monoclinic tantalum triselenide (space group P2$_1$/m, No. 11), Sr substitutional on Ta (site 1 of 2), substitution level 1/12; rVV10; substitution energy: 0.4 eV